First-principles data

rhombohedral BaTiO3 [R3m], vanadium (V, which isn't a vacancy) on Ba's site
functional: DFT (r2SCAN)
remark: this charge state isn't settled
V–O nearest-neighbour bond length for charge +3: 1.80 Å
vanadium displacement from the lattice site in the +3 charge state: 1.16 Å
V–O nearest-neighbour bond length for charge +2: 1.86 Å
vanadium displacement from the lattice site in the +2 charge state: 1.20 Å
V–O nearest-neighbour bond length for charge +1: 1.97 Å
vanadium displacement from the lattice site in the +1 charge state: 1.07 Å

ferroelectric LiTaO₃ [No. 161], vanadium incorporated on the tantalum sublattice
functional: hybrid DFT (HSE06)
V–O nearest-neighbour bond length for charge +4: 1.65 Å
vanadium displacement from the lattice site in the +4 charge state: 0.65 Å
V–O nearest-neighbour bond length for charge +3: 1.69 Å
vanadium displacement from the lattice site in the +3 charge state: 0.60 Å
V–O nearest-neighbour bond length for charge +2: 1.69 Å
vanadium displacement from the lattice site in the +2 charge state: 0.36 Å

rhombohedral YOF [No. 166], vanadium incorporated on the yttrium sublattice
functional: DD-RSH-CAM
V–O nearest-neighbour bond length for charge -1: 2.10 Å
vanadium displacement from the lattice site in the -1 charge state: 0.24 Å
V–O nearest-neighbour bond length for charge -2: 2.09 Å
vanadium displacement from the lattice site in the -2 charge state: 0.88 Å
V–O nearest-neighbour bond length for charge -3: 2.08 Å
vanadium displacement from the lattice site in the -3 charge state: 0.91 Å